Computed values

BaMgAg2In2 in No. 12, Ba-site Rb, 1 out of 4 by r²SCAN => density of states within about 0.4 eV of the Fermi level 0.432 states/eV per atom
Hf3SnS8 in No. 10, Hf-site La (site 1 of 2), 1 out of 6 by rVV10 => lattice constant a 5.717 Å, lattice constant b 3.784 Å, lattice constant c 13.09 Å, mean distance from the doped site to its 6 nearest neighbours 2.885 Å, change in volume per atom 1.704 %
LaFI2, La-site Bi in a sheet, 1 out of 9 by r²SCAN => ionization potential 6.81 eV
Hg5SeTe4 in Cm by PBEsol (remark: doubtful: it relaxed to a cell whose proportions differ from the given one's by over 8%) => shear modulus (Hill average) 13.11 GPa, Young's modulus (Hill average) 35.71 GPa, elastic constant C11 67.10 GPa, elastic constant C12 33.47 GPa, elastic constant C13 29.36 GPa, elastic constant C33 70.68 GPa
Fe4Co5Ni7 in P2/m, neutral Fe-on-Ni antisite (site 4 of 4), 32-atom cell by r²SCAN => mean outward shift of the defect site's first shell of neighbours 0.025 Å, largest shift of a host atom 0.085 Å
α-cristobalite SiO2 in P41212 by r2SCAN+D3(BJ) => calculated widest gap near the Fermi level 6.445 eV, calculated gap between filled and empty levels 6.445 eV [experiment: SiO2 (phase not stated): band gap = 9.0 eV (300 K)]
La2RhSe in R-3m, (11-20) surface, 8.2 Å film by PBEsol => density of states within about 0.2 eV of the Fermi level 0.672 states/eV per atom
Ga3AlAs2Sb2 in P1, neutral H interstitial, 32-atom cell by HSE12s (remark: doubtful) => net spin moment of the cell 0.000 μB, largest spin moment on one atom 0.000 μB